Calculated properties

Calculations on LaYSc<sub>2</sub> in Fm-3m with r²SCAN yield a reflectance dip wavelength of 520 nm and a dip reflectance of 43 %. With r²SCAN, we obtain for BaPtAl<sub>4</sub>Ge<sub>2</sub> in R-3m a reflectance dip wavelength of 690 nm and a dip reflectance of 42 %. Calculations on Ti<sub>4</sub>MnIr in P4/mmm with r²SCAN yield a reflectance dip wavelength of 400 nm and a dip reflectance of 50 %. With r²SCAN, we obtain for CuGePSe in R3m a reflectance dip wavelength of 710 nm and a dip reflectance of 29 %. Calculations on Hf<sub>4</sub>CuAlN<sub>2</sub> in P-6m2 with r²SCAN yield a reflectance dip wavelength of 540 nm and a dip reflectance of 44 %. Calculations on BaMg<sub>4</sub>In<sub>8</sub> in I4/mmm with r²SCAN yield a reflectance dip wavelength of 650 nm and a dip reflectance of 73 %. Calculations on Mg2Ru2SnGe in P4mm with r²SCAN yield a reflectance dip wavelength of 440 nm and a dip reflectance of 39 %. Calculations on Li<sub>3</sub>Pt<sub>2</sub>In<sub>3</sub> in R3m with r²SCAN yield a reflectance dip wavelength of 440 nm and a dip reflectance of 33 %. With r2SCAN+rVV10, we obtain for Mg<sub>2</sub>In<sub>3</sub>Bi<sub>2</sub> in C2/m a reflectance dip wavelength of 630 nm and a dip reflectance of 68 %. Calculations on Hf<sub>3</sub>ZrCN<sub>3</sub> in Pm-3m with r²SCAN yield a reflectance dip wavelength of 420 nm and a dip reflectance of 11 %. With r²SCAN, we obtain for Hf<sub>2</sub>Pd<sub>4</sub>ZnAl in P-3m1 a reflectance dip wavelength of 570 nm and a dip reflectance of 31 %. With r2SCAN+rVV10, we obtain for Y8Si3PTe3 in R-3m a reflectance dip wavelength of 520 nm and a dip reflectance of 30 %. Calculations on ErNiIn in P-62m with r²SCAN yield a reflectance dip wavelength of 460 nm and a dip reflectance of 48 %. Calculations on La<sub>2</sub>RhAg in R-3m with r²SCAN yield a reflectance dip wavelength of 420 nm and a dip reflectance of 44 %. Calculations on Hf<sub>2</sub>PS<sub>2</sub> in R-3m with r2SCAN+rVV10 yield a reflectance dip wavelength of 500 nm and a dip reflectance of 19 %. With r²SCAN, we obtain for PrCoAl<sub>4</sub> in Pmma a reflectance dip wavelength of 400 nm and a dip reflectance of 51 %. Calculations on Mg4In2Ga5 in P2/m with r²SCAN yield a reflectance dip wavelength of 400 nm and a dip reflectance of 75 %. With r2SCAN+rVV10, we obtain for Sr<sub>2</sub>ThHfP<sub>4</sub> in P2/m a reflectance dip wavelength of 420 nm and a dip reflectance of 28 %. Calculations on V<sub>3</sub>PtC in Pm-3m with r²SCAN yield a reflectance dip wavelength of 510 nm and a dip reflectance of 50 %. Calculations on Y<sub>2</sub>NiRuGa<sub>4</sub> in Amm2 with r²SCAN yield a reflectance dip wavelength of 420 nm and a dip reflectance of 43 %. With r²SCAN, we obtain for Ti<sub>2</sub>NbRu in P4/mmm a reflectance dip wavelength of 580 nm and a dip reflectance of 54 %. With r²SCAN, we obtain for Li<sub>2</sub>Mg<sub>2</sub>NiPtIn<sub>2</sub> in P-4m2 a reflectance dip wavelength of 440 nm and a dip reflectance of 30 %. Calculations on Y<sub>5</sub>Rh<sub>4</sub>Pd in P4/mmm with r²SCAN yield a reflectance dip wavelength of 480 nm and a dip reflectance of 34 %. With r²SCAN, we obtain for Sc<sub>3</sub>RhPd<sub>2</sub>Sn<sub>3</sub> in P-62m a reflectance dip wavelength of 440 nm and a dip reflectance of 45 %.